MgPtSe (space group F-43m, no. 216) by r2SCAN => net magnetic moment 0.0 μB/atom